First-principles data

At the PBEsol level, the (010) surface of SmSeO3Cl [Pnma] (3.6 Å film) shows a theoretical band gap E$_{g}$ of 0.18 eV. According to LDA, Zr2TiPt2NiGe3 [Imm2] (remark: doubtful: it includes the strain energy of another functional's geometry) has a heat of formation of -0.91 eV atom⁻¹. According to PBEsol+DMFT, a neutral Pd-on-Ag antisite in PdAgF4 [P21/c] (24-atom cell) has a long-time d-shell moment in the paramagnet (maximum over sites) of 1.840 Bohr magnetons and a max. d-shell μ$_{inst}$ of 1.883 Bohr magnetons. At the PBEsol level, substitutional bromine on the iodine site in a sheet of TlCaTeI (1 in every 9 substituted) (remark: doubtful) shows an ionization energy of 5.96 eV. According to PBEsol, substitutional silver on the lead site in ZrRu$_{2}$PbO$_{6}$ [R3] (1 in every 4 substituted) has a D(E) averaged from about 0.4 eV below to about 0.4 eV above E$_{F}$ of 0.612 states/eV per atom, a spin polarization near E$_{F}$ of -26.98 %, a total spin magnetic moment of the cell of 8.068 Bohr magnetons and a largest on-site spin moment of 0.652 Bohr magnetons. At the rVV10 level, HfMoSe₁₀Sn₃ [Cm, #8] shows a heat of formation of -0.47 eV atom⁻¹. According to PBEsol, a (100) film of IrNi3B2 (about 11 Å thick ({111} on the underlying cubic axes), with Co for the outermost Ir) has a D(E) averaged from about 0.2 eV below to about 0.2 eV above E$_{F}$ of 0.694 states/eV per atom, a spin polarization near E$_{F}$ of -30.75 % and a largest on-site spin moment of 1.073 Bohr magnetons. At the PBEsol level, the (110) face of InNiCoHf [F$\bar{4}$3m] (4.4 Å thick layer) shows an avg. NN distance r$_{NN}$ of 2.466 Å, a slab thickness d between the centres of the outermost atoms of 2.612 Å and a shortest interatomic distance of 2.376 Å. At the MS0 level, Cu$_{4}$ZrLi [F$\bar{4}$3m] shows a D(E) averaged from about 0.4 eV below to about 0.4 eV above E$_{F}$ of 0.509 states/eV per atom. According to HSE06, Pt$_{3}$Ru [P4/mmm] (remark: doubtful: it includes the strain energy of another functional's geometry) has a heat of formation of -0.02 eV atom⁻¹. According to r2SCAN+D3(BJ)-ATM, substitutional scandium on the yttrium site (site 1 of 2) in Y$_{6}$AsN$_{2}$S$_{2}$ [C2/m] (1 in every 24 substituted) has a D(E) averaged from about 0.4 eV below to about 0.4 eV above E$_{F}$ of 0.368 states/eV per atom. According to HISS+SOC, a slab model of the (010) surface of LaPTe (about 8 Å thick, orientation given in the ordered crystal's axes, with selenium in place of the outermost tellurium) has an ionization energy of 4.39 eV.